First-principles data

HSE06 hybrid DFT gives the neutral Te_Se defect in Sn4SeTe3 in P2/c (32-atom simulation cell) (remark: doubtful: the cells may differ in a second way, such as a distortion that only some of them made, so their differences needn't come from the stated change) a computed energy separation between the highest filled and lowest empty states of 0.104 eV.
DD-RSH-CAM predicts that the neutral V_Ge defect (5-fold site) in ZrTiGe2O8 in Cm (36-atom simulation cell) has a computed energy separation between the highest filled and lowest empty states of 2.502 eV, a total magnetization of the cell of 4 μ_B and a maximum site-projected spin moment of 0.865 μ_B.
HSE06 hybrid DFT predicts that Bi substituting for Sb (next to 1 Al and 3 In) in In5AlAs4Sb2 in P1 (1 in 4) has a computed energy separation between the highest filled and lowest empty states of 0.070 eV.
PBEsol+D3 gives the N_P defect in orthorhombic black P (1/24 substitution) (remark: doubtful: it relaxed to a cell whose proportions differ from the given one's by over 8%) a computed energy separation between the highest filled and lowest empty states of 0.000 eV.